| Compound | Symmetry | Functional | Reflectance at 450 nm [%] | Reflectance at 550 nm [%] | Reflectance at 633 nm [%] | Reflectance at 650 nm [%] |
|---|---|---|---|---|---|---|
| Zr$_{2}$Sc$_{2}$Y | #127 | r2SCAN | 59 | 56 | 58 | 58 |
| AuAgCaSr | #38 | r2SCAN | 54 | 54 | 57 | 55 |
| IrBaGe | #198 | r2SCAN | 45 | 49 | 46 | 45 |
| GaRu$_{5}$Ti$_{6}$ | #71 | r2SCAN | 57 | 56 | 55 | 55 |
| AlAgCa$_{2}$ | #123 | r2SCAN | 50 | 44 | 51 | 55 |
| RuCoSe$_{2}$ | #115 | r2SCAN+rVV10 | 42 | 49 | 47 | 48 |
| NiCo | #62 | r2SCAN | 68 | 69 | 70 | 71 |
| Ni$_{4}$Ta$_{5}$P$_{4}$ | #87 | r2SCAN | 49 | 50 | 51 | 52 |
| ZrYTe$_{4}$ | #10 | r2SCAN+rVV10 | 31 | 39 | 39 | 39 |
| AlAgSc | #187 | r2SCAN | 44 | 50 | 59 | 60 |
| GaRh$_{5}$Y$_{2}$B$_{2}$ | #127 | r2SCAN | 45 | 49 | 49 | 49 |
| AuPd$_{2}$Mg$_{2}$ | #36 | r2SCAN | 55 | 58 | 68 | 69 |
| TaInS$_{2}$ | #194 | r2SCAN | 28 | 33 | 40 | 37 |
| TaMgB$_{4}$ | #191 | r2SCAN | 40 | 48 | 52 | 52 |
| Nb6RhPd | Pm-3 | r2SCAN | 66 | 67 | 66 | 67 |
| Ni$_{5}$Si$_{3}$ | #15 | r2SCAN | 39 | 52 | 57 | 58 |
| Y2PdAu3Al4 | P-4m2 | r2SCAN | 42 | 50 | 60 | 60 |
| CaAg2Ga3 | P6/mmm | r2SCAN | 60 | 51 | 65 | 68 |
| Al$_{2}$ZnRh$_{4}$Ni | #123 | r2SCAN | 55 | 58 | 59 | 59 |
| Al$_{4}$CuFe$_{3}$ | #123 | r2SCAN | 46 | 52 | 54 | 55 |
| SnGaV$_{6}$ | #200 | r2SCAN | 55 | 58 | 54 | 54 |
| WTi$_{3}$B$_{4}$ | #6 | r2SCAN | 48 | 50 | 50 | 50 |
| Bi$_{3}$Zr$_{2}$Hf | #63 | r2SCAN+rVV10 | 46 | 50 | 51 | 51 |
| Pd6PtAu5 | Immm | r2SCAN | 54 | 61 | 65 | 66 |